WC run on Cs₂TlCl₅ (space group I4mm), -1.5% uniaxial strain along [110] finished: directional harmonic mean hole mass ⟨1/m_h*⟩⁻¹ = 2.546 mₑ
MGGAC run on CTe₂ (space group Pnma) finished: directional harmonic mean hole mass ⟨1/m_h*⟩⁻¹ = 0.800 mₑ
DFT (LDA) run on YScGaN₃ (space group Imm2), at 7.5 GPa finished: directional harmonic mean hole mass ⟨1/m_h*⟩⁻¹ = 0.466 mₑ
DFT (LDA) run on SrIn2SnO6 (space group R-3) (remark: doubtful) finished: directional harmonic mean hole mass ⟨1/m_h*⟩⁻¹ = 2.219 mₑ
rVV10 run on C6H8P2O4S (space group P21/m) finished: directional harmonic mean hole mass ⟨1/m_h*⟩⁻¹ = 0.833 mₑ
DFT (r2SCAN) run on Bi₂MoO₆ (space group I4̄2m) (remark: doubtful) finished: directional harmonic mean hole mass ⟨1/m_h*⟩⁻¹ = 2.768 mₑ
PBEsol+D3(BJ) run on Cs₂K₄I₅Br (space group Amm2), +5.4% shear strain between [001] and [010] finished: directional harmonic mean hole mass ⟨1/m_h*⟩⁻¹ = 1.177 mₑ
DFT (r2SCAN) run on BaSrAl4Te4Se4 (space group C222) finished: directional harmonic mean hole mass ⟨1/m_h*⟩⁻¹ = 0.656 mₑ
DFT (PBEsol) run on LaY₃Ge₂Mo₂O₁₆ (space group C2) (remark: doubtful) finished: directional harmonic mean hole mass ⟨1/m_h*⟩⁻¹ = 3.697 mₑ
DFT (r2SCAN) run on CsGaSe₃ (space group Cc) finished: directional harmonic mean hole mass ⟨1/m_h*⟩⁻¹ = 1.514 mₑ
AM05 run on Ba₃CaTe₂Se₂ (space group Imm2) finished: directional harmonic mean hole mass ⟨1/m_h*⟩⁻¹ = 0.391 mₑ
DFT (LDA) run on Fr₂AsOF₅ (space group I4mm), -0.8% uniaxial strain along [110] finished: directional harmonic mean hole mass ⟨1/m_h*⟩⁻¹ = 2.008 mₑ